Compound & Case & Theory & Remark & Area-normalized resistance [fΩ m²] & Mean electron reflectivity seen from the lower W [%] & Mean interface reflection probability for electrons from the upper Ni$_{2}$Al$_{3}$ [%] & Landauer conductance divided by cross-sectional area [×10¹⁵ S/m²] \\
\hline
bcc W(110) / D513 Ni2Al3(11-20) junction & bottom-to-top order, 9:2 surface-cell match, maximum strain 1.6%, 12° twist between close-packed rows of successive crystals & LAK + Landauer transport & the same calculation in r2SCAN missed its lab check on sharp joins of pure metals; an idealized interface & 3.48 & 72.3 & 64.7 & 0.1966 \\